Simulation summary

## amorphous multicomponent oxide with In, Ga and Zn cations in a mole ratio of 5:1:3, In atom (bonded to 5 O; 3.30 Å from the defect) at an O vacancy holding one H (charge -1; as H on metal; the missing O was bonded to 2 In and 2 Zn; nearest metals Zn at 1.7 Å, Zn at 2.0 Å, In at 2.3 Å, In at 2.4 Å and Ga at 3.5 Å)
r2SCAN results
remark: not checked against measurements; a learned potential made the glass; it may ionize in a larger cell; metals trap two of the electrons, and in HSE06 such forms are almost never as stable as charge +1; without the cell's charged background, about 0.2 eV higher per unit of positive charge; with the core hole its sign may differ
initial-state In 1s core-level binding energy shift relative to the In average in the defect-free film: -0.05 eV
initial-state In 1s core-level binding energy shift relative to the same atom in the defect-free structure: 0.15 eV

## amorphous In-Ga oxide (In:Ga = 1:1), In atom (bonded to 6 O; 3.60 Å from the defect) at an O vacancy (charge +2; the missing O was bonded to 2 In and 1 Ga; nearest metals In at 2.3 Å, In at 2.4 Å, Ga at 3.3 Å, In at 3.4 Å and In at 3.6 Å)
r2SCAN results
remark: not checked against measurements; a learned potential made the glass; without the cell's charged background, about 0.2 eV higher per unit of positive charge; with the core hole its sign may differ
initial-state In 1s core-level binding energy shift relative to the In average in the defect-free film: 0.17 eV
initial-state In 1s core-level binding energy shift relative to the same atom in the defect-free structure: -0.04 eV

## a-InGaZnO4 model prepared by cooling at 3 K/ps, In atom (bonded to 6 O; 2.71 Å from the defect) at interstitial H (charge -1; as a hydroxyl; nearest metals Zn at 2.5 Å, In at 2.6 Å, In at 2.7 Å, In at 2.7 Å and In at 2.7 Å)
r2SCAN results
remark: not checked against measurements; a learned potential made the glass; metals trap two of the electrons, and in HSE06 such forms are almost never as stable as charge +1; includes a lasting rearrangement of the glass; without the cell's charged background, about 0.2 eV higher per unit of positive charge; with the core hole its sign may differ
initial-state In 1s core-level binding energy shift relative to the In average in the defect-free film: -0.22 eV
initial-state In 1s core-level binding energy shift relative to the same atom in the defect-free structure: 0.31 eV

## amorphous multicomponent oxide with In, Ga and Zn cations in a mole ratio of 2:1:2, In atom (bonded to 6 O; 3.04 Å from the defect) at interstitial H (charge -1; as a hydroxyl; nearest metals Zn at 2.4 Å, In at 2.5 Å, Zn at 2.7 Å, In at 2.9 Å and In at 3.0 Å)
r2SCAN results
remark: not checked against measurements; a learned potential made the glass; it may ionize in a larger cell; metals trap two of the electrons, and in HSE06 such forms are almost never as stable as charge +1; without the cell's charged background, about 0.2 eV higher per unit of positive charge; with the core hole its sign may differ
initial-state In 1s core-level binding energy shift relative to the In average in the defect-free film: -0.05 eV
initial-state In 1s core-level binding energy shift relative to the same atom in the defect-free structure: 0.17 eV

## amorphous multicomponent oxide with In, Ga and Zn cations in a mole ratio of 3:1:1, In atom (neighbours O at 2.10, 2.21, 2.23, 2.35 and 2.40 Å; H at 1.81 Å; nearest metal Zn at 2.95 Å; 1.81 Å from the defect) at an O vacancy with one H 2.2 Å away (charge -1; as H on metal; the missing O was bonded to 2 In and 1 Zn; the metals nearest to the vacant site are In at 1.6 Å, Zn at 1.7 Å, In at 2.4 Å, Ga at 3.3 Å and In at 3.5 Å)
r2SCAN results
remark: not checked against measurements; a learned potential made the glass; it may ionize in a larger cell; metals trap two of the electrons, and in HSE06 such forms are almost never as stable as charge +1; without the cell's charged background, about 0.2 eV higher per unit of positive charge; with the core hole its sign may differ
initial-state In 1s core-level binding energy shift relative to the In average in the defect-free film: 0.14 eV
initial-state In 1s core-level binding energy shift relative to the same atom in the defect-free structure: -0.14 eV

## amorphous multicomponent oxide with In, Ga and Zn cations in a mole ratio of 2:3:1, In atom (bonded to 6 O; 3.77 Å from the defect) at an O vacancy (charge 0; the missing O was bonded to 2 In, 1 Ga and 1 Zn; nearest metals Zn at 1.4 Å, In at 1.8 Å, In at 2.3 Å, Ga at 2.7 Å and Ga at 3.8 Å)
r2SCAN results
remark: not checked against measurements; a learned potential made the glass; with the core hole its sign may differ
initial-state In 1s core-level binding energy shift relative to the In average in the defect-free film: -0.18 eV
initial-state In 1s core-level binding energy shift relative to the same atom in the defect-free structure: 0.04 eV

## non-crystalline In2O3, In atom (bonded to 5 O and 1 H; to 6 O without the defect; 2.04 Å from the defect) at an O vacancy holding two H (charge +2; as one H on metal and a hydroxyl; the missing O was bonded to 3 In; nearest metals In at 2.2 Å, In at 2.3 Å, In at 2.4 Å, In at 3.2 Å and In at 3.2 Å)
r2SCAN results
remark: not checked against measurements; a learned potential made the glass; without the cell's charged background, about 0.2 eV higher per unit of positive charge; with the core hole its sign may differ
initial-state In 1s core-level binding energy shift relative to the In average in the defect-free film: 0.20 eV
initial-state In 1s core-level binding energy shift relative to the same atom in the defect-free structure: 0.40 eV

## a-In-Ga-O (cation ratio In:Ga = 2:1), In atom (bonded to 5 O; 3.74 Å from the defect) (the lower in shift of 2 such) at an O vacancy holding two H (charge 0; as two H on metals; the missing O was bonded to 2 In and 1 Ga; nearest metals Ga at 1.9 Å, In at 2.0 Å, In at 2.1 Å, In at 3.4 Å and In at 3.8 Å)
r2SCAN results
remark: not checked against measurements; a learned potential made the glass; the structure isn't a minimum in HSE06; includes a lasting rearrangement of the glass; with the core hole its sign may differ
initial-state In 1s core-level binding energy shift relative to the In average in the defect-free film: 0.07 eV
initial-state In 1s core-level binding energy shift relative to the same atom in the defect-free structure: 0.06 eV

## amorphous In-Zn oxide (In:Zn = 2:1), In atom (bonded to 4 O and 1 H; to 5 O without the defect; 2.15 Å from the defect) at an O vacancy holding one H (charge +1; as H on metal; the missing O was bonded to 4 In and 1 Zn; nearest metals Zn at 2.1 Å, In at 2.3 Å, In at 2.3 Å, In at 2.5 Å and In at 2.7 Å)
r2SCAN results
remark: not checked against measurements; a learned potential made the glass; without the cell's charged background, about 0.2 eV higher per unit of positive charge; with the core hole its sign may differ
initial-state In 1s core-level binding energy shift relative to the In average in the defect-free film: 0.45 eV
initial-state In 1s core-level binding energy shift relative to the same atom in the defect-free structure: 0.03 eV

## amorphous multicomponent oxide with In, Ga and Zn cations in a mole ratio of 4:1:1, In atom (with a share of the trapped electrons; neighbours O at 2.10, 2.16, 2.21 and 2.27 Å; nearest metal Ga at 2.73 Å; 1.8 Å from the defect) at an O vacancy (charge 0; the missing O was bonded to 2 In and 1 Ga; nearest metals Ga at 1.6 Å, In at 1.8 Å, In at 2.5 Å, In at 3.3 Å and In at 3.5 Å)
r2SCAN results
remark: not checked against measurements; a learned potential made the glass; with the core hole its sign may differ
initial-state In 1s core-level binding energy shift relative to the In average in the defect-free film: 0.31 eV
initial-state In 1s core-level binding energy shift relative to the same atom in the defect-free structure: 0.27 eV

## amorphous In-Ga-Zn oxide (In:Ga:Zn = 10:1:1), In atom (neighbours O at 2.06, 2.08, 2.12, 2.15 and 2.49 Å; nearest metal In at 3.17 Å; 3.2 Å from the defect) at interstitial H (charge +1; as a hydroxyl; nearest metals In at 2.5 Å, In at 2.6 Å, In at 2.6 Å, In at 2.7 Å and In at 3.2 Å)
r2SCAN results
remark: not checked against measurements; a learned potential made the glass; without the cell's charged background, about 0.2 eV higher per unit of positive charge; with the core hole its sign may differ
initial-state In 1s core-level binding energy shift relative to the In average in the defect-free film: 0.30 eV
initial-state In 1s core-level binding energy shift relative to the same atom in the defect-free structure: 0.32 eV

## amorphous multicomponent oxide with In, Ga and Zn cations in a mole ratio of 1:4:1, In atom (bonded to 5 O; to 6 O without the defect; 2.72 Å from the defect) at an O vacancy holding two H (charge +2; as one H on metal and a hydroxyl; the missing O was bonded to 1 In, 1 Ga and 1 Zn; nearest metals Ga at 2.1 Å, Zn at 2.2 Å, In at 2.7 Å, Ga at 2.8 Å and Zn at 3.1 Å)
r2SCAN results
remark: not checked against measurements; a learned potential made the glass; without the cell's charged background, about 0.2 eV higher per unit of positive charge; with the core hole its sign may differ
initial-state In 1s core-level binding energy shift relative to the In average in the defect-free film: 0.60 eV
initial-state In 1s core-level binding energy shift relative to the same atom in the defect-free structure: 0.32 eV

## a-In-Ga-O (cation ratio In:Ga = 1:2), In atom (bonded to 5 O; to 6 O without the defect; 2.40 Å from the defect) at an O vacancy (charge +2; the missing O was bonded to 2 In and 1 Ga; nearest metals Ga at 2.1 Å, In at 2.2 Å, In at 2.4 Å, Ga at 2.9 Å and Ga at 3.4 Å)
r2SCAN results
remark: not checked against measurements; a learned potential made the glass; without the cell's charged background, about 0.2 eV higher per unit of positive charge; with the core hole its sign may differ
initial-state In 1s core-level binding energy shift relative to the In average in the defect-free film: -0.33 eV
initial-state In 1s core-level binding energy shift relative to the same atom in the defect-free structure: 0.38 eV

## amorphous multicomponent oxide with In, Ga and Zn cations in a mole ratio of 3:2:1, In atom (bonded to 6 O; 2.76 Å from the defect) at interstitial H (charge -1; as a hydroxyl; nearest metals Ga at 2.4 Å, In at 2.8 Å, Zn at 2.9 Å, Zn at 3.0 Å and Ga at 3.6 Å)
r2SCAN results
remark: not checked against measurements; a learned potential made the glass; it may ionize in a larger cell; metals trap two of the electrons, and in HSE06 such forms are almost never as stable as charge +1; includes a lasting rearrangement of the glass; without the cell's charged background, about 0.2 eV higher per unit of positive charge; with the core hole its sign may differ
initial-state In 1s core-level binding energy shift relative to the In average in the defect-free film: 0.08 eV
initial-state In 1s core-level binding energy shift relative to the same atom in the defect-free structure: 0.27 eV

## a-In-Zn-O (cation ratio In:Zn = 1:3), In atom (with a share of the trapped electrons; neighbours O at 2.19, 2.23, 2.28, 2.35 and 2.39 Å; nearest metal Zn at 2.67 Å; 1.93 Å from the defect) at an O vacancy holding one H (charge -1; as H on metal; the missing O was bonded to 2 In and 2 Zn; nearest metals Zn at 1.9 Å, In at 1.9 Å, Zn at 2.1 Å, In at 2.4 Å and Zn at 2.7 Å)
r2SCAN results
remark: not checked against measurements; a learned potential made the glass; it may ionize in a larger cell; metals trap two of the electrons, and in HSE06 such forms are almost never as stable as charge +1; without the cell's charged background, about 0.2 eV higher per unit of positive charge; with the core hole its sign may differ
initial-state In 1s core-level binding energy shift relative to the In average in the defect-free film: 0.22 eV
initial-state In 1s core-level binding energy shift relative to the same atom in the defect-free structure: 0.28 eV

## a-In-Zn-O (cation ratio In:Zn = 1:2), In atom (bonded to 4 O and 1 H; to 5 O without the defect; 1.95 Å from the defect) at an O vacancy holding one H (charge +1; as H on metal; the missing O was bonded to 2 In and 2 Zn; nearest metals Zn at 1.9 Å, In at 2.1 Å, In at 2.2 Å, Zn at 2.7 Å and Zn at 3.4 Å)
r2SCAN results
remark: not checked against measurements; a learned potential made the glass; includes a lasting rearrangement of the glass; without the cell's charged background, about 0.2 eV higher per unit of positive charge; with the core hole its sign may differ
initial-state In 1s core-level binding energy shift relative to the In average in the defect-free film: 0.41 eV
initial-state In 1s core-level binding energy shift relative to the same atom in the defect-free structure: 0.16 eV

## amorphous multicomponent oxide with In, Ga and Zn cations in a mole ratio of 2:1:3, In atom (bonded to 4 O; 3.59 Å from the defect) at an O vacancy holding one H (charge +1; as H on metal; the missing O was bonded to 3 In; nearest metals In at 2.1 Å, In at 2.2 Å, In at 2.6 Å, Ga at 2.7 Å and Ga at 3.2 Å)
r2SCAN results
remark: not checked against measurements; a learned potential made the glass; without the cell's charged background, about 0.2 eV higher per unit of positive charge; with the core hole its sign may differ
initial-state In 1s core-level binding energy shift relative to the In average in the defect-free film: 0.12 eV
initial-state In 1s core-level binding energy shift relative to the same atom in the defect-free structure: 0.05 eV

## amorphous In-Zn oxide (In:Zn = 1:1), In atom (neighbours O at 1.99, 2.03, 2.10 and 2.12 Å; nearest metal Zn at 2.88 Å; 2.44 Å from the defect) at an O vacancy (charge +2; the missing O was bonded to 2 In and 2 Zn; nearest metals In at 2.4 Å, In at 2.7 Å, Zn at 2.7 Å, Zn at 2.7 Å and Zn at 2.7 Å)
r2SCAN results
remark: not checked against measurements; a learned potential made the glass; without the cell's charged background, about 0.2 eV higher per unit of positive charge; with the core hole its sign may differ
initial-state In 1s core-level binding energy shift relative to the In average in the defect-free film: 0.57 eV
initial-state In 1s core-level binding energy shift relative to the same atom in the defect-free structure: 0.49 eV

## a-In-Ga-O (cation ratio In:Ga = 3:1), In atom (bonded to 6 O; 3.72 Å from the defect) at an O vacancy holding two H (charge +2; as one H on metal and a hydroxyl; the missing O was bonded to 3 In and 1 Ga; nearest metals In at 2.1 Å, Ga at 2.2 Å, In at 2.2 Å, In at 2.5 Å and In at 3.4 Å)
r2SCAN results
remark: not checked against measurements; a learned potential made the glass; without the cell's charged background, about 0.2 eV higher per unit of positive charge; with the core hole its sign may differ
initial-state In 1s core-level binding energy shift relative to the In average in the defect-free film: 0.32 eV
initial-state In 1s core-level binding energy shift relative to the same atom in the defect-free structure: 0.29 eV

## amorphous multicomponent oxide with In, Ga and Zn cations in a mole ratio of 2:1:1, In atom (bonded to 5 O; to 6 O without the defect; 2.84 Å from the defect) at an O vacancy with one H 2.6 Å away (charge -1; as H on metal; the missing O was bonded to 3 In; the metals nearest to the vacant site are In at 1.7 Å, In at 1.8 Å, In at 2.3 Å, In at 3.1 Å and Ga at 3.4 Å)
r2SCAN results
remark: not checked against measurements; a learned potential made the glass; it may ionize in a larger cell; metals trap two of the electrons, and in HSE06 such forms are almost never as stable as charge +1; without the cell's charged background, about 0.2 eV higher per unit of positive charge; with the core hole its sign may differ
initial-state In 1s core-level binding energy shift relative to the In average in the defect-free film: -0.26 eV
initial-state In 1s core-level binding energy shift relative to the same atom in the defect-free structure: 0.02 eV

## a-In-Ga-O (cation ratio In:Ga = 1:5), In atom (bonded to 5 O; to 4 O without the defect; 3.99 Å from the defect) at interstitial H (charge -1; as H on metal; nearest metals Ga at 1.7 Å, In at 1.8 Å, Ga at 2.3 Å, In at 2.8 Å and Ga at 3.6 Å)
r2SCAN results
remark: not checked against measurements; a learned potential made the glass; usually not the lowest form at this charge; without the cell's charged background, about 0.2 eV higher per unit of positive charge; with the core hole its sign may differ
initial-state In 1s core-level binding energy shift relative to the In average in the defect-free film: 0.07 eV
initial-state In 1s core-level binding energy shift relative to the same atom in the defect-free structure: -0.24 eV

## amorphous multicomponent oxide with In, Ga and Zn cations in a mole ratio of 1:2:1, In atom (bonded to 4 O; to 5 O without the defect; 2.37 Å from the defect) at an O vacancy (charge +2; the missing O was bonded to 1 In and 2 Ga; nearest metals Ga at 2.0 Å, In at 2.4 Å, Ga at 3.0 Å, Ga at 3.1 Å and Ga at 3.2 Å)
r2SCAN results
remark: not checked against measurements; a learned potential made the glass; without the cell's charged background, about 0.2 eV higher per unit of positive charge; with the core hole its sign may differ
initial-state In 1s core-level binding energy shift relative to the In average in the defect-free film: -0.05 eV
initial-state In 1s core-level binding energy shift relative to the same atom in the defect-free structure: 0.28 eV

## a-In-Zn-O (cation ratio In:Zn = 5:1), In atom (bonded to 4 O; 3.63 Å from the defect) at an O vacancy holding one H (charge +1; as H on metal; the missing O was bonded to 3 In; nearest metals In at 2.0 Å, In at 2.0 Å, In at 2.2 Å, Zn at 3.3 Å and In at 3.6 Å)
r2SCAN results
remark: not checked against measurements; a learned potential made the glass; without the cell's charged background, about 0.2 eV higher per unit of positive charge; with the core hole its sign may differ
initial-state In 1s core-level binding energy shift relative to the In average in the defect-free film: 0.44 eV
initial-state In 1s core-level binding energy shift relative to the same atom in the defect-free structure: 0.14 eV